Simulation summary

compound	space group	functional	remark	formation enthalpy [eV per atom]
Ga3AlN2As2	P3m1	r2SCAN	-	-0.3
Ba3InO	Pm-3m	HSE06	-	-1.3
CuSn2Zn3O6	P4mm	rev-vdW-DF2	-	-1.2
Ba2NiZn3Si2	P3m1	optB86b-vdW	doubtful: it includes the strain energy of another functional's geometry	-0.3